Relaxed structures from a DFT study of Mo on Ir's site at the 1/2⟨110⟩ 60° dislocation in Ir (Fm-3m)

They can include metastable forms and reference structures, such as a clean host or a free molecule. Learned potentials proposed many of the starting structures, and made any amorphous part.

The defect in the dipole's cell (Ir629Mo), relaxed in PBEsol with the first 426 atoms held:
630
Lattice="41.2196 0 -0.6772 1.2199 26.5685 0.7014 0 0 8.1259" pbc="T T T"
Ir 24.336 1.26 -0.314
Ir 26.027 3.374 -0.24
Ir 32.51 5.323 -0.163
Ir 27.737 5.492 -0.171
Ir 22.82 5.698 -0.175
Ir 40.429 3.069 -0.131
Ir 37.247 5.254 -0.142
Ir 34.148 7.5 -0.118
Ir 38.822 7.468 -0.115
Ir 29.502 7.641 -0.119
Ir 24.94 7.872 -0.109
Ir 20.484 8.04 -0.073
Ir 35.735 9.694 -0.085
Ir 40.367 9.702 -0.11
Ir 31.114 9.81 -0.072
Ir 26.536 10.019 -0.053
Ir 16.011 7.983 0.024
Ir 21.998 10.23 -0.01
Ir 28.119 12.183 -0.007
Ir 23.564 12.403 0.025
Ir 17.475 10.246 0.074
Ir 19.005 12.484 0.07
Ir 25.146 14.57 0.064
Ir 15.953 14.682 0.139
Ir 20.551 14.695 0.09
Ir 22.118 16.889 0.12
Ir 12.946 10.178 0.213
Ir 14.444 12.432 0.158
Ir 11.351 14.57 0.23
Ir 23.715 19.074 0.159
Ir 11.497 7.925 0.259
Ir 9.859 12.287 0.304
Ir 23.893 25.694 0.313
Ir 8.376 9.992 0.387
Ir 5.27 12.09 0.448
Ir 6.76 14.384 0.36
Ir 2.274 7.549 0.544
Ir 6.922 7.704 0.468
Ir 3.773 9.811 0.503
Ir 2.463 0.949 0.604
Ir 3.997 3.19 0.607
Ir 0.762 5.301 0.563
Ir 5.506 5.436 0.586
Ir 0.671 11.952 0.553
Ir 7.292 1.122 0.678
Ir 8.803 3.365 0.669
Ir 10.305 5.602 0.677
Ir 12.145 1.304 0.775
Ir 17.028 1.386 0.948
Ir 13.699 3.519 0.879
Ir 21.9 1.357 1.022
Ir 18.641 3.585 1.041
Ir 23.597 3.489 1.104
Ir 15.245 5.711 1.092
Ir 34.88 5.274 1.2
Ir 39.614 5.263 1.228
Ir 30.131 5.398 1.186
Ir 25.317 5.599 1.183
Ir 20.22 5.746 1.175
Ir 36.484 7.469 1.239
Ir 41.159 7.496 1.235
Ir 31.819 7.558 1.235
Ir 27.206 7.746 1.238
Ir 18.258 8.008 1.315
Ir 22.705 7.995 1.259
Ir 33.421 9.737 1.276
Ir 38.051 9.682 1.26
Ir 28.818 9.905 1.289
Ir 24.265 10.141 1.319
Ir 19.733 10.259 1.379
Ir 25.842 12.299 1.363
Ir 21.284 12.469 1.398
Ir 22.851 14.649 1.43
Ir 5.482 23.209 1.39
Ir 6.988 25.452 1.382
Ir 13.752 7.978 1.495
Ir 15.216 10.219 1.49
Ir 16.726 12.467 1.462
Ir 13.652 14.636 1.533
Ir 18.251 14.704 1.465
Ir 24.428 16.827 1.468
Ir 15.171 16.891 1.512
Ir 19.802 16.921 1.481
Ir 12.038 19.034 1.535
Ir 16.707 19.131 1.51
Ir 21.382 19.122 1.511
Ir 8.789 21.141 1.481
Ir 13.537 21.285 1.504
Ir 18.272 21.353 1.531
Ir 10.291 23.387 1.456
Ir 15.081 23.522 1.514
Ir 11.82 25.629 1.454
Ir 12.154 12.372 1.579
Ir 9.054 14.484 1.645
Ir 10.546 16.768 1.584
Ir 7.398 18.868 1.626
Ir 23.007 21.306 1.554
Ir 24.653 23.467 1.613
Ir 19.867 23.557 1.579
Ir 16.652 25.742 1.564
Ir 21.483 25.749 1.647
Ir 9.222 7.81 1.74
Ir 10.664 10.097 1.656
Ir 7.565 12.187 1.735
Ir 5.95 16.577 1.71
Ir 6.079 9.893 1.807
Ir 4.466 14.286 1.794
Ir 1.602 3.119 1.934
Ir 3.131 5.362 1.928
Ir 4.603 7.618 1.871
Ir 1.461 9.747 1.895
Ir 2.972 12.011 1.86
Ir 4.875 1.031 1.997
Ir 6.399 3.274 1.99
Ir 7.892 5.521 1.958
Ir 9.719 1.218 2.072
Ir 11.224 3.461 2.081
Ir 14.583 1.353 2.225
Ir 19.468 1.397 2.347
Ir 16.165 3.555 2.34
Ir 12.782 5.647 2.277
Ir 24.336 1.26 2.395
Ir 21.138 3.581 2.435
Ir 26.027 3.374 2.469
Ir 32.51 5.323 2.546
Ir 27.737 5.492 2.538
Ir 17.706 5.741 2.507
Ir 22.82 5.698 2.534
Ir 40.429 3.069 2.577
Ir 37.247 5.254 2.567
Ir 34.148 7.5 2.59
Ir 38.822 7.468 2.594
Ir 29.502 7.641 2.589
Ir 24.94 7.872 2.6
Ir 20.484 8.04 2.636
Ir 35.735 9.694 2.624
Ir 40.367 9.702 2.598
Ir 31.114 9.81 2.636
Ir 16.011 7.983 2.732
Ir 26.536 10.019 2.656
Ir 21.998 10.23 2.698
Ir 28.119 12.183 2.702
Ir 23.564 12.403 2.733
Ir 4.559 25.355 2.693
Ir 17.475 10.246 2.783
Ir 19.005 12.484 2.778
Ir 25.146 14.57 2.772
Ir 15.953 14.682 2.848
Ir 20.551 14.695 2.799
Ir 17.486 16.921 2.847
Ir 22.118 16.889 2.828
Ir 6.395 21.055 2.807
Ir 11.166 21.22 2.848
Ir 7.888 23.301 2.78
Ir 12.688 23.464 2.837
Ir 9.407 25.544 2.772
Ir 12.946 10.178 2.922
Ir 14.444 12.432 2.867
Ir 11.351 14.57 2.938
Ir 12.857 16.839 2.896
Ir 9.711 18.96 2.923
Ir 14.371 19.093 2.871
Ir 19.045 19.142 2.863
Ir 23.715 19.074 2.867
Ir 15.905 21.333 2.87
Ir 20.639 21.343 2.898
Ir 17.475 23.554 2.904
Ir 14.233 25.7 2.857
Ir 11.497 7.925 2.968
Ir 9.859 12.287 3.013
Ir 8.244 16.68 2.993
Ir 22.258 23.529 2.953
Ir 23.893 25.694 3.022
Ir 19.07 25.762 2.969
Ir 8.376 9.992 3.096
Ir 6.76 14.384 3.069
Ir 5.106 18.754 3.079
Ir 6.922 7.704 3.177
Ir 3.773 9.811 3.212
Ir 5.27 12.09 3.156
Ir 2.463 0.949 3.312
Ir 3.997 3.19 3.316
Ir 0.762 5.301 3.272
Ir 5.506 5.436 3.295
Ir 2.274 7.549 3.253
Ir 0.671 11.952 3.262
Ir 7.292 1.122 3.386
Ir 8.803 3.365 3.377
Ir 10.305 5.602 3.386
Ir 12.145 1.304 3.484
Ir 13.699 3.519 3.587
Ir 17.028 1.386 3.657
Ir 21.9 1.357 3.731
Ir 18.641 3.585 3.749
Ir 23.597 3.489 3.813
Ir 15.245 5.711 3.801
Ir 34.88 5.274 3.908
Ir 39.614 5.263 3.937
Ir 30.131 5.398 3.894
Ir 25.317 5.599 3.892
Ir 20.22 5.746 3.883
Ir 36.484 7.469 3.947
Ir 41.159 7.496 3.944
Ir 31.819 7.558 3.943
Ir 27.206 7.746 3.947
Ir 18.258 8.008 4.023
Ir 22.705 7.995 3.968
Ir 33.421 9.737 3.985
Ir 38.051 9.682 3.968
Ir 28.818 9.905 3.998
Ir 24.265 10.141 4.028
Ir 19.733 10.259 4.088
Ir 25.842 12.299 4.071
Ir 21.284 12.469 4.106
Ir 22.851 14.649 4.139
Ir 5.482 23.209 4.098
Ir 6.988 25.452 4.091
Ir 13.752 7.978 4.203
Ir 15.216 10.219 4.199
Ir 16.726 12.467 4.17
Ir 13.652 14.636 4.241
Ir 18.251 14.704 4.174
Ir 24.428 16.827 4.177
Ir 15.171 16.891 4.221
Ir 19.802 16.921 4.19
Ir 12.038 19.034 4.244
Ir 16.707 19.132 4.218
Ir 21.382 19.122 4.219
Ir 8.789 21.141 4.19
Ir 13.537 21.285 4.213
Ir 18.272 21.353 4.239
Ir 10.291 23.387 4.164
Ir 15.081 23.522 4.222
Ir 11.82 25.629 4.163
Ir 12.154 12.372 4.288
Ir 10.546 16.768 4.292
Ir 7.398 18.868 4.335
Ir 23.007 21.306 4.263
Ir 24.653 23.467 4.322
Ir 19.867 23.557 4.287
Ir 16.652 25.742 4.273
Ir 9.222 7.81 4.449
Ir 10.664 10.097 4.365
Ir 7.565 12.187 4.444
Ir 9.054 14.484 4.353
Ir 5.95 16.577 4.419
Ir 21.483 25.749 4.355
Ir 6.079 9.893 4.516
Ir 4.466 14.286 4.503
Ir 1.602 3.119 4.642
Ir 3.131 5.362 4.637
Ir 4.603 7.618 4.579
Ir 1.461 9.747 4.604
Ir 2.972 12.011 4.569
Ir 4.875 1.031 4.705
Ir 6.399 3.274 4.699
Ir 7.892 5.521 4.667
Ir 9.719 1.218 4.78
Ir 11.224 3.461 4.79
Ir 14.583 1.353 4.933
Ir 16.165 3.555 5.048
Ir 12.782 5.647 4.985
Ir 24.336 1.26 5.103
Ir 19.468 1.397 5.056
Ir 21.138 3.581 5.144
Ir 26.027 3.374 5.178
Ir 27.737 5.492 5.246
Ir 17.706 5.741 5.216
Ir 22.82 5.698 5.243
Ir 40.429 3.069 5.286
Ir 32.51 5.323 5.254
Ir 37.247 5.254 5.275
Ir 34.148 7.5 5.299
Ir 38.822 7.468 5.302
Ir 29.502 7.641 5.298
Ir 24.94 7.872 5.308
Ir 20.484 8.04 5.344
Ir 35.735 9.694 5.333
Ir 40.367 9.702 5.307
Ir 31.114 9.81 5.345
Ir 16.011 7.983 5.441
Ir 26.536 10.019 5.365
Ir 21.998 10.23 5.407
Ir 28.119 12.183 5.411
Ir 23.564 12.403 5.442
Ir 4.559 25.355 5.402
Ir 17.475 10.246 5.492
Ir 19.005 12.484 5.487
Ir 25.146 14.57 5.481
Ir 20.551 14.695 5.508
Ir 22.118 16.889 5.537
Ir 6.395 21.055 5.516
Ir 7.888 23.301 5.489
Ir 12.688 23.464 5.546
Ir 9.407 25.544 5.481
Ir 12.946 10.178 5.63
Ir 14.444 12.432 5.576
Ir 11.351 14.57 5.647
Ir 15.953 14.682 5.556
Ir 12.857 16.839 5.605
Ir 17.486 16.921 5.556
Ir 9.711 18.96 5.631
Ir 14.371 19.093 5.58
Ir 19.045 19.142 5.572
Ir 23.715 19.074 5.576
Ir 11.166 21.22 5.557
Ir 15.905 21.333 5.579
Ir 20.639 21.343 5.607
Ir 17.475 23.554 5.613
Ir 14.233 25.7 5.565
Ir 11.497 7.925 5.676
Ir 9.859 12.287 5.722
Ir 8.244 16.68 5.702
Ir 22.258 23.529 5.662
Ir 23.893 25.694 5.73
Ir 19.07 25.762 5.678
Ir 8.376 9.992 5.804
Ir 6.76 14.384 5.778
Ir 5.106 18.754 5.788
Ir 6.922 7.704 5.885
Ir 3.773 9.811 5.921
Ir 5.27 12.09 5.865
Ir 2.463 0.949 6.021
Ir 3.997 3.19 6.024
Ir 0.762 5.301 5.981
Ir 5.506 5.436 6.003
Ir 2.274 7.549 5.961
Ir 0.671 11.952 5.971
Ir 7.292 1.122 6.095
Ir 8.803 3.365 6.086
Ir 10.305 5.602 6.094
Ir 12.145 1.304 6.192
Ir 13.699 3.519 6.296
Ir 17.028 1.386 6.366
Ir 21.9 1.357 6.439
Ir 23.597 3.489 6.521
Ir 18.641 3.585 6.458
Ir 15.245 5.711 6.509
Ir 34.88 5.274 6.617
Ir 39.614 5.263 6.645
Ir 30.131 5.398 6.603
Ir 25.317 5.599 6.6
Ir 20.22 5.746 6.592
Ir 36.484 7.469 6.656
Ir 41.159 7.496 6.652
Ir 31.819 7.558 6.652
Ir 27.206 7.746 6.655
Ir 18.258 8.008 6.732
Ir 22.705 7.995 6.677
Ir 33.421 9.737 6.694
Ir 38.051 9.682 6.677
Ir 28.818 9.905 6.707
Ir 24.265 10.141 6.737
Ir 19.733 10.259 6.796
Ir 25.842 12.299 6.78
Ir 21.284 12.469 6.815
Ir 22.851 14.649 6.848
Ir 5.482 23.209 6.807
Ir 6.988 25.452 6.799
Ir 13.752 7.978 6.912
Ir 15.216 10.219 6.908
Ir 16.726 12.467 6.879
Ir 18.251 14.704 6.882
Ir 24.428 16.827 6.886
Ir 15.171 16.891 6.929
Ir 19.802 16.921 6.899
Ir 16.707 19.132 6.927
Ir 21.382 19.122 6.928
Ir 8.789 21.141 6.899
Ir 13.537 21.285 6.922
Ir 18.272 21.353 6.948
Ir 10.291 23.387 6.873
Ir 15.081 23.522 6.931
Ir 11.82 25.629 6.871
Ir 12.154 12.372 6.997
Ir 13.652 14.636 6.95
Ir 10.546 16.768 7.001
Ir 7.398 18.868 7.043
Ir 12.038 19.034 6.952
Ir 23.007 21.306 6.971
Ir 24.653 23.467 7.03
Ir 19.867 23.557 6.996
Ir 16.652 25.742 6.982
Ir 10.664 10.097 7.074
Ir 9.054 14.484 7.062
Ir 5.95 16.577 7.128
Ir 21.483 25.749 7.064
Ir 9.222 7.81 7.158
Ir 6.079 9.893 7.224
Ir 7.565 12.187 7.153
Ir 4.466 14.286 7.211
Ir 3.131 5.362 7.346
Ir 4.603 7.618 7.288
Ir 1.461 9.747 7.313
Ir 2.972 12.011 7.277
Ir 4.875 1.031 7.414
Ir 1.602 3.119 7.351
Ir 6.399 3.274 7.407
Ir 7.892 5.521 7.376
Ir 9.719 1.218 7.489
Ir 11.224 3.461 7.498
Ir 14.583 1.353 7.642
Ir 12.782 5.647 7.694
Ir 19.468 1.397 7.765
Ir 16.165 3.555 7.757
Ir 21.138 3.581 7.852
Ir 17.706 5.741 7.925
Ir 4.559 25.355 8.11
Ir 6.395 21.055 8.225
Ir 7.888 23.301 8.198
Ir 9.407 25.544 8.19
Ir 12.857 16.839 8.313
Ir 17.486 16.921 8.265
Ir 9.711 18.96 8.34
Ir 14.371 19.093 8.289
Ir 19.045 19.142 8.28
Ir 11.166 21.22 8.266
Ir 15.905 21.333 8.287
Ir 20.639 21.343 8.316
Ir 12.688 23.464 8.254
Ir 17.475 23.554 8.321
Ir 14.233 25.7 8.274
Ir 8.244 16.68 8.411
Ir 22.258 23.529 8.371
Ir 19.07 25.762 8.387
Ir 5.106 18.754 8.497
Ir 34.023 0.871 -0.261
Ir 29.193 1.037 -0.291
Ir 38.853 0.857 -0.187
Ir 35.644 3.057 -0.192
Ir 30.855 3.17 -0.223
Ir 37.292 11.902 -0.064
Ir 38.822 14.135 -0.054
Ir 40.335 16.382 -0.076
Ir 41.8 18.626 -0.057
Ir 32.692 11.983 -0.032
Ir 34.264 14.156 0.003
Ir 29.707 14.348 0.036
Ir 35.82 16.356 0.025
Ir 31.285 16.506 0.081
Ir 26.727 16.74 0.108
Ir 32.863 18.65 0.142
Ir 37.283 18.632 0.1
Ir 28.341 18.902 0.158
Mo 35.276 20.832 0.213
Ir 30.197 21.046 0.211
Ir 25.382 21.24 0.206
Ir 40.238 20.884 0.275
Ir 36.802 22.997 0.33
Ir 31.913 23.149 0.285
Ir 27.057 23.378 0.269
Ir 28.735 25.495 0.338
Ir 3.663 16.477 0.444
Ir 38.496 25.235 0.436
Ir 33.605 25.273 0.368
Ir 2.171 14.211 0.515
Ir 41.78 23.071 0.474
Ir 36.432 0.847 1.123
Ir 31.611 0.941 1.073
Ir 26.767 1.149 1.052
Ir 33.252 3.098 1.143
Ir 28.449 3.264 1.122
Ir 38.035 3.05 1.188
Ir 34.992 11.923 1.308
Ir 39.59 11.914 1.265
Ir 30.4 12.071 1.334
Ir 36.545 14.124 1.331
Ir 41.102 14.162 1.253
Ir 38.075 16.366 1.334
Ir 3.973 20.986 1.338
Ir 2.13 25.279 1.272
Ir 31.983 14.233 1.375
Ir 27.43 14.466 1.406
Ir 33.553 16.395 1.411
Ir 39.537 18.625 1.4
Ir 29.013 16.631 1.451
Ir 35.065 18.567 1.498
Ir 30.616 18.784 1.508
Ir 26.036 19 1.513
Ir 32.673 20.937 1.568
Ir 37.761 20.868 1.587
Ir 27.772 21.152 1.562
Ir 34.361 23.025 1.645
Ir 29.479 23.27 1.629
Ir 39.318 23.034 1.742
Ir 36.032 25.217 1.744
Ir 31.169 25.38 1.704
Ir 26.31 25.604 1.682
Ir 0.052 0.889 1.906
Ir 1.383 16.41 1.884
Ir 2.837 18.654 1.85
Ir 40.912 25.239 1.853
Ir 34.023 0.874 2.447
Ir 29.19 1.039 2.416
Ir 1.491 20.937 2.436
Ir 38.85 0.856 2.521
Ir 35.644 3.058 2.517
Ir 30.857 3.165 2.487
Ir 37.292 11.902 2.645
Ir 40.337 16.381 2.632
Ir 41.802 18.623 2.648
Ir 32.692 11.98 2.676
Ir 38.823 14.136 2.653
Ir 34.263 14.152 2.711
Ir 29.708 14.349 2.745
Ir 35.824 16.33 2.738
Ir 3.051 23.119 2.664
Ir 31.285 16.506 2.79
Ir 26.726 16.74 2.816
Ir 37.297 18.585 2.803
Ir 32.853 18.643 2.851
Ir 28.338 18.901 2.865
Ir 35.255 20.862 2.895
Ir 30.159 21.046 2.926
Ir 25.384 21.241 2.916
Ir 40.278 20.885 2.995
Ir 36.841 23.018 3.048
Ir 31.91 23.149 2.993
Ir 27.058 23.38 2.977
Ir 28.735 25.496 3.046
Ir 38.467 25.213 3.138
Ir 33.592 25.291 3.085
Ir 2.171 14.211 3.224
Ir 3.663 16.477 3.153
Ir 41.799 23.077 3.187
Ir 36.433 0.846 3.83
Ir 31.61 0.94 3.785
Ir 26.767 1.149 3.761
Ir 28.446 3.264 3.831
Ir 38.035 3.049 3.897
Ir 33.253 3.098 3.852
Ir 34.991 11.922 4.017
Ir 39.59 11.917 3.974
Ir 30.4 12.071 4.043
Ir 36.546 14.119 4.042
Ir 41.103 14.162 3.962
Ir 38.083 16.359 4.045
Ir 3.968 20.986 4.046
Ir 2.137 25.283 3.981
Ir 31.984 14.235 4.083
Ir 27.43 14.465 4.114
Ir 33.555 16.399 4.121
Ir 39.543 18.624 4.107
Ir 29.012 16.631 4.16
Ir 35.076 18.577 4.191
Ir 30.614 18.786 4.217
Ir 26.034 18.999 4.222
Ir 32.641 20.931 4.277
Ir 37.796 20.859 4.291
Ir 27.765 21.152 4.273
Ir 29.473 23.274 4.339
Ir 34.345 23.041 4.362
Ir 31.163 25.38 4.413
Ir 26.311 25.604 4.391
Ir 39.327 23.041 4.453
Ir 36.025 25.217 4.451
Ir 0.051 0.889 4.614
Ir 1.384 16.41 4.593
Ir 2.838 18.652 4.559
Ir 40.915 25.242 4.559
Ir 29.19 1.039 5.127
Ir 34.022 0.873 5.158
Ir 38.851 0.856 5.229
Ir 35.644 3.058 5.225
Ir 30.856 3.167 5.193
Ir 1.502 20.937 5.15
Ir 40.338 16.38 5.342
Ir 37.292 11.902 5.353
Ir 32.692 11.981 5.385
Ir 38.823 14.134 5.364
Ir 34.263 14.152 5.421
Ir 35.825 16.337 5.434
Ir 41.803 18.621 5.359
Ir 3.049 23.122 5.373
Ir 29.708 14.349 5.454
Ir 31.285 16.506 5.498
Ir 26.726 16.739 5.525
Ir 37.298 18.588 5.511
Ir 32.853 18.643 5.56
Ir 28.337 18.902 5.577
Ir 30.158 21.044 5.622
Ir 25.384 21.24 5.623
Ir 35.254 20.877 5.666
Ir 40.277 20.882 5.685
Ir 36.844 23.026 5.748
Ir 31.906 23.147 5.702
Ir 27.057 23.379 5.687
Ir 38.469 25.217 5.849
Ir 33.589 25.29 5.778
Ir 28.735 25.495 5.756
Ir 2.171 14.211 5.933
Ir 3.663 16.477 5.862
Ir 41.79 23.078 5.893
Ir 36.432 0.847 6.538
Ir 31.611 0.94 6.495
Ir 26.767 1.149 6.47
Ir 28.448 3.264 6.54
Ir 38.035 3.05 6.606
Ir 33.252 3.097 6.562
Ir 34.992 11.923 6.726
Ir 39.59 11.914 6.683
Ir 41.102 14.162 6.672
Ir 2.136 25.282 6.69
Ir 30.4 12.071 6.751
Ir 36.545 14.124 6.752
Ir 31.982 14.234 6.792
Ir 27.43 14.466 6.823
Ir 33.554 16.396 6.831
Ir 38.078 16.363 6.755
Ir 39.536 18.635 6.822
Ir 3.964 20.987 6.753
Ir 29.013 16.631 6.869
Ir 35.071 18.562 6.876
Ir 30.617 18.786 6.925
Ir 26.035 19 6.931
Ir 32.678 20.94 6.986
Ir 37.763 20.878 7
Ir 27.771 21.151 6.984
Ir 29.477 23.27 7.049
Ir 34.37 23.028 7.088
Ir 31.168 25.379 7.121
Ir 26.31 25.604 7.1
Ir 39.32 23.043 7.162
Ir 36.035 25.219 7.162
Ir 0.053 0.89 7.323
Ir 1.383 16.41 7.303
Ir 2.837 18.653 7.269
Ir 40.916 25.242 7.268
Ir 1.483 20.938 7.855
Ir 3.046 23.118 8.083
